r²SCAN+rVV10 gives α-vanadium pentoxide a shear modulus G of 40 GPa and a Young's modulus of elasticity of 102 GPa.

DFT-r2SCAN gives monoclinic Eu<sub>2</sub>B<sub>2</sub>O<sub>5</sub> (P2<sub>1</sub>/c) a shear modulus G of 29 GPa and a Young's modulus of elasticity of 79 GPa.

DFT-r2SCAN gives orthorhombic V<sub>3</sub>Ge<sub>2</sub>Si<sub>4</sub> (C222) a shear modulus G of 145 GPa and a Young's modulus of elasticity of 340 GPa.

DFT-r2SCAN gives monoclinic CsCa<sub>2</sub>Nb<sub>3</sub>O<sub>10</sub> (P2<sub>1</sub>/c) a shear modulus G of 52 GPa and a Young's modulus of elasticity of 131 GPa.